low-density amorphous InGaZnO4 (5.53 g/cm³), O atom (bonded to 2 In and 1 Ga; to 2 In, 1 Ga and 1 Zn without the defect; 2.91 Å from the defect) at an O vacancy holding one H (charge -1; as H on metal; the missing O was bonded to 1 Ga and 2 Zn; nearest metals Ga at 1.8 Å, Zn at 2.1 Å, Zn at 2.6 Å, In at 2.9 Å and Ga at 3.1 Å) by r2SCAN (remark: not checked against measurements; a learned potential made the glass; the structure isn't a minimum in HSE06; it may ionize in a larger cell; metals trap two of the electrons, and in HSE06 such forms are almost never as stable as charge +1; includes a lasting rearrangement of the glass; without the cell's charged background, about 0.2 eV higher per unit of positive charge; with the core hole its sign may differ) → initial-state chemical shift of the O 1s binding energy from its mean in the defect-free film -0.10 eV, change in the atom's initial-state O 1s binding energy on introducing the defect -0.33 eV